Simulation summary

r2SCAN50 predicts that a neutral antimony antisite on the phosphorus site (site 1 of 2) in As1 Ga6 P2 Sb3 (P3m1, trigonal) (36-atom cell) has a computed widest band gap in the vicinity of the Fermi level of 2.369 eV and a computed energy of the lowest unoccupied state relative to the highest occupied state of 2.369 eV. HSE gives kieserite-type H₂MnSeO₅ (remark: not the ground state) a computed widest band gap in the vicinity of the Fermi level of 3.428 eV, a computed energy of the lowest unoccupied state relative to the highest occupied state of 3.428 eV and a largest local spin magnetic moment μ_spin of 4.608 μB. OFR2 gives a rubidium dopant on a barium site in Ag1 As1 Ba1 Te3 (P2₁/m, monoclinic) (1 in 4) a computed widest band gap in the vicinity of the Fermi level of 0.265 eV and a computed energy of the lowest unoccupied state relative to the highest occupied state of 0.000 eV. DFT-LDA gives Ga substituting for Mg (site 4 of 4) in Mg2SeTe (Cm) (1 in 16) (remark: doubtful: the moment doesn't fit the electron count, so bands are partly filled on this k-mesh) a computed widest band gap in the vicinity of the Fermi level of 1.134 eV and a computed energy of the lowest unoccupied state relative to the highest occupied state of 0.000 eV. HSE predicts that an indium dopant on a niobium site in Li2 Nb1 O3 (C2/m, monoclinic) (1 in 6) has a computed widest band gap in the vicinity of the Fermi level of 2.351 eV and a computed energy of the lowest unoccupied state relative to the highest occupied state of 1.808 eV. r²SCAN predicts that Al1 Ca1 Ga1 S4 (Cmcm, orthorhombic) has a computed widest band gap in the vicinity of the Fermi level of 2.058 eV and a computed energy of the lowest unoccupied state relative to the highest occupied state of 2.058 eV. optB86b-vdW predicts that Cd6 S5 Se1 (C222, orthorhombic) has a computed widest band gap in the vicinity of the Fermi level of 0.880 eV and a computed energy of the lowest unoccupied state relative to the highest occupied state of 0.880 eV. HSE predicts that a zinc dopant on an indium site (next to 4 As) in As2 Ga2 In3 Sb3 (F222, orthorhombic) (1 in 9) has a computed widest band gap in the vicinity of the Fermi level of 0.242 eV and a computed energy of the lowest unoccupied state relative to the highest occupied state of 0.000 eV.